First-principles data

Within r2SCAN, AlGa₂Mg (P4/mmm, no. 123) is found to have a dNN(Ga–Al) of 2.89 angstrom and a dNN(Mg–Ga) of 2.89 angstrom.
Rb2Na4ZnSn2 (C2/m) was studied in r2SCAN, where its dNN(Zn–Sn) equals 2.57 angstrom, its dNN(Na–Zn) equals 3.19 angstrom and its dNN(Rb–Na) equals 3.48 angstrom.
CdHgS₂ (I4̄2d, no. 122) was studied in r²SCAN+rVV10, where its dNN(Cd–S) equals 2.53 angstrom and its dNN(Hg–S) equals 2.55 angstrom.
Within r2SCAN, AsBrF₃K (P1̄, no. 2) is found to have a dNN(As–F) of 1.76 angstrom, a dNN(K–F) of 2.75 angstrom and a dNN(As–Br) of 2.97 angstrom.
Rh₅V₃ (Cmmm, no. 65) was studied in r2SCAN, where its dNN(V–Rh) equals 2.57 angstrom.
NaNpGeO5 (C2/c) was studied in r2SCAN, where its dNN(Ge–O) equals 1.75 angstrom, its dNN(Np–O) equals 2.08 angstrom and its dNN(Na–O) equals 2.37 angstrom.
Al₂Y₂Zn (P4/mbm, no. 127) was studied in r2SCAN, where its first-neighbor distance r(Al–Al) equals 2.65 angstrom, its dNN(Zn–Al) equals 2.67 angstrom and its dNN(Y–Al) equals 3.02 angstrom.
HfNiPt (P4/nmm) was studied in r2SCAN, where its dNN(Ni–Pt) equals 2.56 angstrom and its dNN(Hf–Pt) equals 2.69 angstrom.
Within r2SCAN, InNi₉Sb₂ (P4/mmm, no. 123) is found to have a dNN(Ni–Sb) of 2.57 angstrom, a first-neighbor distance r(Ni–Ni) of 2.58 angstrom and a dNN(Ni–In) of 2.61 angstrom.
Within r2SCAN, ClN₃Nd₆S₄ (Pnma, no. 62) is found to have a dNN(Nd–N) of 2.19 angstrom, a dNN(Nd–S) of 2.73 angstrom and a dNN(Nd–Cl) of 3.01 angstrom.
Within r2SCAN, RhS₁₂Ti₆ (C2/m, no. 12) is found to have a dNN(Ti–S) of 2.39 angstrom and a dNN(Rh–S) of 2.43 angstrom.
Within r2SCAN, Ag₃SbSe₆Y₂ (C2/m, no. 12) is found to have a dNN(Ag–Se) of 2.85 angstrom, a dNN(Sb–Se) of 2.87 angstrom and a dNN(Y–Se) of 2.87 angstrom.